{"compound": "scandium osmium germanide (ScOsGe)", "space_group": "No. 189", "method": "DFT (r2SCAN)", "density of states within about 0.2 eV of the Fermi energy [states/eV per atom]": 0.242}
{"compound": "InGaBSb3", "space_group": "No. 44", "system": "(100) facet, d_slab = 6.2 Å", "method": "DFT (r2SCAN)", "density of states within about 0.2 eV of the Fermi energy [states/eV per atom]": 0.189}
{"compound": "Mg-Ir-Zn compound MgIrZn", "space_group": "No. 107", "method": "r²SCAN+SOC", "density of states within about 0.2 eV of the Fermi energy [states/eV per atom]": 0.257, "average Fermi velocity [10⁵ m/s]": 7.426}
{"compound": "Pd8As2P", "space_group": "No. 12", "system": "(100) facet, d_slab = 20.2 Å", "method": "DFT (PBEsol)", "density of states within about 0.2 eV of the Fermi energy [states/eV per atom]": 0.419}
{"compound": "La-Ag-Cu compound La2AgCu", "space_group": "No. 123", "method": "mBEEF", "density of states within about 0.2 eV of the Fermi energy [states/eV per atom]": 0.819, "average Fermi velocity [10⁵ m/s]": 4.625}
{"compound": "TaRuGe", "space_group": "P-6m2", "method": "r²SCAN+rVV10", "density of states within about 0.2 eV of the Fermi energy [states/eV per atom]": 0.460, "average Fermi velocity [10⁵ m/s]": 6.288}
{"compound": "barium nickel antimonide (BaNiSb)", "space_group": "No. 198", "system": "(001) facet, d_slab = 13.6 Å", "method": "vdW-DF3-opt2", "density of states within about 0.2 eV of the Fermi energy [states/eV per atom]": 0.638}
{"compound": "Rh-Sn compound Rh5Sn", "space_group": "No. 65", "system": "(010) facet, d_slab = 17.4 Å", "method": "N12", "density of states within about 0.2 eV of the Fermi energy [states/eV per atom]": 1.302}
{"compound": "niobium tungsten titanium oxide (Nb2WTiO8)", "space_group": "No. 65", "system": "(100) facet, d_slab = 6.8 Å", "method": "r²SCAN+D3(BJ)-ATM", "density of states within about 0.2 eV of the Fermi energy [states/eV per atom]": 0.435}
{"compound": "hafnium zirconium niobium nitride (HfZr2NbN4)", "space_group": "No. 166", "method": "r²SCAN-L", "density of states within about 0.2 eV of the Fermi energy [states/eV per atom]": 0.363}
{"compound": "scandium titanium oxide (ScTiO)", "space_group": "No. 129", "system": "(110) facet, d_slab = 4.4 Å", "method": "DFT (r2SCAN)", "density of states within about 0.2 eV of the Fermi energy [states/eV per atom]": 0.568}
{"compound": "hafnium nitride (Hf2N)", "space_group": "No. 58", "system": "(010) facet, d_slab = 5.4 Å", "method": "DFT (PBEsol)", "density of states within about 0.2 eV of the Fermi energy [states/eV per atom]": 1.224}